Simulation summary

Formula	Space group	Functional	Result
Mg2FeMoO6	No. 1	r2SCAN+U	electron effective mass mn* (density of states) 5.2 mₑ; Nc at room temperature 2.9e+20 cm⁻³; gap to the next-higher conduction band in the same spin channel 0.06 eV; effective hole mass 11 mₑ; effective hole mass for density of states calculations 15 mₑ; Nv at room temperature 1.5e+21 cm⁻³
NdSmGeI2	No. 156	r2SCAN+rVV10	electron effective mass mn* (density of states) 1.0 mₑ; Nc at room temperature 2.6e+19 cm⁻³; energy difference between the first and second conduction bands 2.49 eV; effective hole mass 1.0 mₑ; effective hole mass for density of states calculations 2.0 mₑ; Nv at room temperature 6.9e+19 cm⁻³
GaCrF5	No. 15	r2SCAN+U	electron effective mass mn* (density of states) 1.4 mₑ; Nc at room temperature 4.2e+19 cm⁻³; gap to the next-higher conduction band in the same spin channel 1.93 eV; effective hole mass for density of states calculations 38 mₑ; Nv at room temperature 5.8e+21 cm⁻³; splitting between the top valence band and the next same-spin band 0.62 eV
C30H34	No. 2	r2SCAN+rVV10	electron effective mass mn* (density of states) 3.3 mₑ; Nc at room temperature 1.5e+20 cm⁻³; energy difference between the first and second conduction bands 2.18 eV; effective hole mass 3.2 mₑ; effective hole mass for density of states calculations 6.1 mₑ; Nv at room temperature 3.8e+20 cm⁻³